formula & symmetry & functional & remark & configurational energy (P63/mmc ordering taken as zero) [meV atom⁻¹] \\
\hline
ScNbN$_2$ & P-6m2 & PET-OMAD-S (machine-learned potential) & - & 160.7 \\
ordered YAs$_{0.5}$Sb$_{0.5}$ & P3m1 & SOGGA & doubtful: it includes the strain energy of another functional's geometry & 36.46 \\